DFT results

Crystal	Symmetry	Case	Method	Remark	Result
Si	No. 2	neutral Va_Si (site 4 of 4), 32-atom cell, μi = μi(pure element)	PET-OMAD-S (machine-learned potential)	-	formation energy 2.53 eV
NaLiCr2F8	Immm	Pb substituting for Cr, 1 in 6	DFT-PBEsol	-	net μ_spin per cell 14 μB; maximum local spin moment 2.318 μB
AgCuIn2Te4	I-4	Ge substituting for In (site 1 of 2), 1 in 8	DFT-PBE	-	a-axis length 6.434 Å; cell parameter along the c axis 12.69 Å; average distance from the dopant site to its 4 nearest neighbors 2.786 Å; change in cell volume per atom -0.508 %
CdI2-type FeBr2	P-3m1	sheet, 1 layer	DFT (LDA)	-	E_vac − EF 5.14 eV
Sc4Y2AlGaN8	No. 69	-	DFT-PBEsol	-	mass density 5.127 g/cm3; ⟨dNN⟩ 2.184 Å; a-axis length 6.312 Å; lattice parameter b 9.236 Å; cell parameter along the c axis 12.59 Å; mean Ga–neighbor distance (6 nearest neighbors) 2.229 Å
Cd4S3Se	Amm2	-	DFT-r2SCAN	-	V/N 26.2 Å^3/atom
Bi2O2Se (101) surface	No. 139	thickness t = 3.7 Å	r2SCAN+D4	doubtful: it includes the strain energy of another functional's geometry	surface energy 0.54 J/m²
GaSb	No. 156	Mg_Ga, 1 out of 18	DFT-r2SCAN	doubtful	substitutional energy 0.07 eV
ordered HfSe1.5S0.5	-	two-dimensional crystal	TPSS	doubtful: it includes the strain energy of another functional's geometry	enthalpy of formation -1.45 eV/atom
PdSe2	Pa-3	(010) surface, 12.5 Å film	DFT-PBE	-	⟨dNN⟩ 2.478 Å; slab thickness d between the centres of the outermost atoms 11.07 Å; smallest interatomic separation 2.406 Å
Tl2In2IClBr2	No. 99	-	DFT-PBE	-	V/N 35.2 Å^3/atom
HfZrTiSe6	No. 156	Br_Se (site 5 of 6), Br doping level: 16.7%	DFT (LDA)	-	average DOS within approximately ±0.4 eV of the Fermi level 0.359 states/eV per atom
InGa2Al2As2P3	Cm	-	GFN1-xTB (tight binding)	-	G_VRH 32.80 GPa; polycrystalline Young's modulus (Hill) 84.73 GPa; highest Gamma-point phonon wavenumber of the calculated cell 415.9 cm⁻¹; Hill-averaged Poisson ratio 0.291; Vickers hardness (empirical model) 4.953 GPa; polycrystalline longitudinal elastic wave velocity vl 5.258 km s⁻¹
ordered Mg0.25Zn0.75O	No. 38	-	DFT-PBE	-	enthalpy of formation -1.73 eV/atom
zincblende Si0.5Ge0.5	-	-	DFT (LDA)	-	polycrystalline longitudinal elastic wave velocity vl 6.444 km s⁻¹; polycrystalline transverse sound velocity 3.910 km s⁻¹; elastic Debye temperature θD 469.4 K
Zr3Ti2N5	C2/m	(100) surface, 10.6 Å film	DFT-PBE	-	average DOS within approximately ±0.2 eV of the Fermi level 0.450 states/eV per atom
Rb2FCl	P4/mbm	-	DFT-PBE	-	C44 3.25 GPa; highest Gamma-point phonon wavenumber of the calculated cell 219.6 cm⁻¹
Mn2CdSi (110) surface	No. 123	thickness t = 5.8 Å	DFT (LDA)	-	average DOS within approximately ±0.2 eV of the Fermi level 0.864 states/eV per atom; spin polarization near the Fermi level -31.65 %; maximum local spin moment 3.251 μB
delta′-Ti2N	I41/amd	C substituting for N, 1 in 10	DFT-PBE	-	average DOS within approximately ±0.4 eV of the Fermi level 0.507 states/eV per atom
Ba2ZrNbO6	No. 123	neutral Va_O (next to 1 Nb and 1 Zr), 30-atom cell, μi = μi(pure element)	MACE-MPA-0 (machine-learned potential)	-	formation energy 6.31 eV
YbSi	-	(001) film, about 8 Å thick	DFT-PBEsol	-	E_vac − EF 3.58 eV
perovskite BaZrS3 (100) surface	-	thickness t = 7.1 Å	HSE06@PBE	-	ionization potential (IP) 6.58 eV
TiNb2TaAl8	No. 8	-	DFT-PBE	doubtful: it includes the strain energy of another functional's geometry	enthalpy of formation -0.34 eV/atom
Cu2InAlO4 (10-10) surface	No. 164	thickness t = 8.0 Å	DFT-PBEsol	-	ionization potential (IP) 4.90 eV
NbWGeSi3	No. 6	Ga_Si (next to 4 Ge, 3 Nb, 1 Si and 2 W), 1 out of 12	PET-OMat-S (machine-learned potential)	-	substitutional energy 0.75 eV
BaPbZr2O6	No. 25	-	DFT-PBEsol	-	calculated largest gap near EF 3.257 eV; calculated occupied-unoccupied gap 3.257 eV
ordered Ge0.25Si0.75O2 (010) surface	No. 71	thickness t = 9.0 Å	LAK	-	electron affinity 4.23 eV
CdZnW2O8	No. 3	N_O (site 2 of 4), N doping level: 6.25%	DFT-PBE	doubtful	maximum local spin moment 0.503 μB
Zr8SiCN6	No. 12	-	AM05	-	enthalpy of formation -1.51 eV/atom
CdHg2Zn3Te6	No. 156	neutral Cd_Hg (site 2 of 2), 36-atom cell, μi = μi(pure element)	DFT (LDA)	-	formation energy -0.44 eV
MgSn2O3	No. 11	-	DFT-PBE	-	calculated Eg 1.21 eV
LiInO2	R-3m	-	DFT-PBEsol	-	static dielectric constant 27.0